DFT results

Task: estimate the r²SCAN result for RuFe₂Sr₃O₉ (space group P3̄m1).
Answer: θ_CW 79 K

Task: estimate the r²SCAN result for recoil-free γ-ray resonance absorption by gold-197 in Sn₂InAuBa (space group I4mm).
Answer: Mössbauer quadrupole splitting of gold -0.66 mm/s, electric field gradient V_zz at Au -6.20 ×10²¹ V/m² and η_Q(Au) 0.00

Task: estimate the r2SCAN+rVV10 result for In3AsS3 (space group Cm).
Answer: rms displacement u_rms of In along [100] at T = 298 K 0.129 angstrom, rms displacement of In along the b axis at 298 K 0.125 angstrom, square root of the c-axis mean-square displacement (MSD) of In at 298 K 0.132 angstrom, rms displacement u_rms of As along [100] at T = 298 K 0.113 angstrom, rms displacement of As along the b axis at 298 K 0.126 angstrom and square root of the c-axis mean-square displacement (MSD) of As at 298 K 0.117 angstrom

Q: What does r²SCAN give for Al₂PtNiTi₂ (space group P6̄m2)?
A: The electric field gradient V_zz at Pt is 23.2 ×10²¹ V/m² and the η_Q(Pt) is 0.01.

Task: estimate the r²SCAN result for CaRh2O6 (space group P-31m).
Answer: θ_CW 207 K

Task: estimate the r²SCAN result for AuPd₃Am₄ (space group Pmm2).
Answer: electric field gradient V_zz at Au 18.5 ×10²¹ V/m², η_Q(Au) 0.08, Au NQCC (absolute value) 245 MHz and position of the highest-frequency peak in the gold NQR spectrum 123 MHz

Task: estimate the r2SCAN+SOC result for MnCr₂V (space group I4/mmm).
Answer: m_orb(Mn) for M ∥ c 0.010 Bohr magnetons and μ_orb of Mn (spins ∥ a) 0.009 Bohr magnetons

Task: estimate the r2SCAN+SOC result for MnCaSrF₆ (space group P312).
Answer: magnetic anisotropy constant K 0.018 MJ/m³ and MAE 0.016 meV per magnetic atom

Task: estimate the HSE result for CrNiK₂Se₄ (space group Fddd).
Answer: calculated band gap E_g 0.69 eV

Q: What does r2SCAN+rVV10 with HSE06 band edges give for the Td-MoTe₂/single-layer Bi₂Se₃ junction (remark: this method failed a lab check: a barrier's change between two contacts, against spectra)?
A: The n-type SBH is -0.533 eV.

Q: What does r²SCAN give for recoil-free γ-ray resonance absorption by gold-197 in SnAuSc₄O (space group Cmcm)?
A: The Mössbauer quadrupole splitting of gold is 2.37 mm/s, the electric field gradient V_zz at Au is 22.2 ×10²¹ V/m² and the η_Q(Au) is 0.19.

Task: estimate the r2SCAN+SOC result for SrCrF4 (space group C2/c).
Answer: Cr orbital moment for magnetization along the b axis -0.010 Bohr magnetons

Task: estimate the r2SCAN+SOC result for Ru₃FeSi₂ (space group P4/mmm).
Answer: m_orb(Fe) for M ∥ c 0.057 Bohr magnetons and μ_orb of Fe (spins ∥ a) 0.056 Bohr magnetons

Q: What does r²SCAN give for V(Al)⁰ in chalcopyrite AlCuSe₂ (Al-rich) (remark: ends as Cu on Al's site beside a vacancy of Cu)?
A: The formation energy is 2.74 eV.

Q: What does r²SCAN give for Y5Ta2C7 (space group Cmmm)?
A: The formation energy per atom is -0.54 eV/atom.

Q: What does r²SCAN give for FePt2Ag (space group R-3m)?
A: The electric field gradient V_zz at Pt is 11.1 ×10²¹ V/m² and the η_Q(Pt) is 0.00.

Task: estimate the r²SCAN result for V(Sn)⁰ in Sn₆Mn₆Sc (space group P6/mmm) (site 2c at 1/3 2/3 0, Sn-rich) (remark: ends as Mn on Sn's site, 4.8 Å from a vacancy of Mn).
Answer: formation energy 1.28 eV

Q: What does r2SCAN+rVV10 give for AuAsTe (space group Ima2)?
A: The electric field gradient V_zz at Au is 29.8 ×10²¹ V/m², the η_Q(Au) is 0.25, the Au NQCC (absolute value) is 394 MHz and the position of the highest-frequency peak in the gold NQR spectrum is 199 MHz.

Q: What does r2SCAN+rVV10 give for P4/mmm Sr2Nb5O9(001) on Pn-3m SiC2N4(100) (remark: this method failed a lab check: work of separation)?
A: The interface separation energy is 0.54 J m⁻².

Q: What does r2SCAN+rVV10 give for Ba2HgBr6 (space group P21/c)?
A: The Hg NQCC (absolute value) is 207 MHz and the position of the highest-frequency peak in the mercury NQR spectrum is 109 MHz.

Task: estimate the r2SCAN+SOC result for holes in NbSiSb (space group P4/nmm) (remark: The undoped crystal's own electrons and holes change the coefficient by 10 μV/K or more up to 10²¹ per cm³ at 300 K, up to 10²¹ at 600 K and up to 10²¹ at 900 K, and the second set's often at heavier doping and lower temperature too. Those values, of which some even have their sign reversed, hang on the overlap, and on giving electrons and holes the same relaxation time. HSE06 gives these bands no gap).
Answer: maximum S²σ/τ at room temperature 0.094 ×10¹⁰ W/(m K² s) and maximum S²σ/τ at 600 K 0.083 ×10¹⁰ W/(m K² s)

Q: What does r2SCAN with HSE06 band edges give for Mo(As) in NbO₅As (space group P4/n) (in the growth that favours it most) (remark: further charges may be stable)?
A: The E_form (E_F at midgap) is -0.28 eV.

Task: estimate the r²SCAN result for recoil-free γ-ray resonance absorption by iridium-193 in IrDySi₃ (space group I4mm).
Answer: Mössbauer quadrupole splitting of iridium -1.49 mm/s, electric field gradient V_zz at Ir -9.64 ×10²¹ V/m² and η_Q(Ir) 0.00

Task: estimate the r²SCAN result for PtCaSb (space group P6̄m2).
Answer: electric field gradient V_zz at Pt 29.6 ×10²¹ V/m² and η_Q(Pt) 0.00